Calculated properties

thermal atomic layer deposition of TiSi2 on the Si-terminated (111) surface of C54-TiSi2 by sequential exposure to Ti(CH3)Cl3, SiCl4 and H2, doses: 10 Pa for 2 s then 100 Pa for 10 s then 100 Pa for 10 s, with 5 s purges | a mean-field microkinetic model on r2SCAN+rVV10//rev-vdW-DF2 (worse than guessing on published processes) (remark: this model missed its lab check; the model has no sink for the precursor's carbon, so any that stays limits growth; saturation is unsure, as dense layers rebuild the surface; no growth of TiSi2, with solid C favoured; that may be false, as this functional puts deposition too far uphill) | net Si deposition per ALD cycle at 100 °C: 0.00 atoms/nm² | net Ti deposition per ALD cycle at 100 °C: 0.00 atoms/nm²